MACE-MPA-0 (machine-learned potential) predicts that Al4CuNi2Pt (Amm2) (remark: doubtful: it relaxed to a cell whose proportions differ from the given one's by over 8%) has a bulk modulus of 162 GPa.
DFT-PBEsol predicts that NbCo2Pt (P4/mmm) (on the lattice of VCo2Pt) has a bulk modulus of 386 GPa.
MS2 gives Al5NbW2 (I4/mmm) (remark: doubtful: it includes the strain energy of another functional's geometry) an enthalpy of formation of -0.12 eV/atom.
DFT-PBEsol predicts that AgAu3In3Ni3 (P3m1) has a density of states N(E) averaged over approximately EF ± 0.2 eV of 0.471 states/eV per atom.
DFT-PBEsol predicts that CuFe2InS4 (I-42m) (+0.75% biaxial strain in the (001) plane) has a magnetization M of 0.00 μ_B/atom.
DFT-PBEsol predicts that CaRu2S5O (Cm) (-1% uniaxial strain along [100]) has a density of states N(E) averaged over approximately EF ± 0.2 eV of 0.374 states/eV per atom, a strain energy per atom of 0.523 meV per atom and a σ (uniaxial, tension positive) of -0.947 GPa.
PET-OMAD-S (machine-learned potential) predicts that AuCuTa6 (P4/mmm) has an enthalpy of formation of 0.01 eV/atom.
DFT-r2SCAN predicts that LaLuN2 (P4/mmm) has a crystal density of 8.769 g/cm³, a mean nearest-neighbour distance of 2.528 Å, an a-axis length of 3.579 Å, a length of lattice vector c of 5.055 Å and a N-site bond length averaged over the 6 nearest neighbours of 2.530 Å.
PBEsol+DMFT predicts that MgNi5 (P-62m) has a largest local d moment surviving at long times in the paramagnet of 0.256 μB, a largest instantaneous d-shell moment m_inst of 1.004 μB and a QP mass enhancement of 2.098.
DFT-HSE06 gives Cs3FH2 (Fmmm) a V/N of 30.7 A^3/atom.
DFT-PBEsol gives BaSiBr6 (Fm-3m) an enthalpy of formation of -1.20 eV/atom.
DFT-r2SCAN gives CrPd12Zn3 (P4/mmm) a density of states N(E) averaged over approximately EF ± 0.4 eV of 0.912 states/eV per atom, a degree of spin polarisation around EF of 13.55 % and a largest local spin magnetic moment μ_spin of 3.236 μB.
DFT-HSE06 gives AlMn2Pt (P4/mmm) (remark: not the ground state) a wavenumber of the lowest-lying optical phonon at the Brillouin zone centre (negative if imaginary) of 136.1 cm-1.
DFT-r2SCAN gives Ag3Au2Mg2Pd5 (Cm) (at 2.5 GPa) a density of states N(E) averaged over approximately EF ± 0.4 eV of 0.331 states/eV per atom.
PET-MAD-S 1.6 (machine-learned potential) predicts that Hg4MgS2Se3 (Imm2) has a V/N of 27.6 A^3/atom.
DFT-r2SCAN gives TiCuAl2 (P4/mmm) an enthalpy of formation of -0.37 eV/atom.
PET-OMAD-S (machine-learned potential) gives Ga2Al5N4Bi3 (R3m) a wavenumber of the lowest-lying optical phonon at the Brillouin zone centre (negative if imaginary) of -26.91 cm-1.
mBJ gives carbon (C) (C2/m) (+1% uniaxial strain along [100], other dimensions held) an average electron effective mass of 0.46 m₀. As measured, unstrained C (diamond, Fd-3m) has an electron mass of 0.386 m_e (single crystal, conductivity, time-resolved cyclotron resonance).
DFT-HSE06 gives Pd10Au2SeS (I4/mmm) a calculated band-gap energy of 0.00 eV.
DFT-PBEsol predicts that Al2CoCu4 (I4mm) has an a-axis length of 2.663 Å, a length of lattice vector c of 24.38 Å, a crystal density of 7.053 g/cm³ and a mean nearest-neighbour distance of 2.509 Å.
PBEsol+DMFT gives SrAuNi4 (P-6m2) a largest local d moment surviving at long times in the paramagnet of 0.431 μB, a largest instantaneous d-shell moment m_inst of 1.003 μB and a QP mass enhancement of 2.498.
DFT-HSE06 predicts that Al2C3Ti5 MAX phase (-2% biaxial strain in the (11-20) plane) has a density of states N(E) averaged over approximately EF ± 0.2 eV of 0.226 states/eV per atom.
DFT-r2SCAN gives Sr5Se4Te (I4/m) (remark: doubtful) an average electron effective mass of 0.39 m₀.
r²SCAN+rVV10 gives H2NTl (P21/m) (+1% biaxial strain in the (001) plane) (remark: doubtful: a label or description may not fit the structure that was computed) an average electron effective mass of 0.34 m₀.